DFT results

Formula	Case	Theory	Remark	Mean energy over all O sites relative to the most stable form found, charge +2, each only locally relaxed [eV]	Standard deviation of the site-resolved energy over all O sites for q = +2, each only locally relaxed [eV]
missing oxygen atom in a low-density amorphous InGaZnO4 network of 5.24 g/cm³	independent structural model 1 with 168 atoms	r²SCAN	a learned potential made the glass; not checked against measurements	1.64	0.70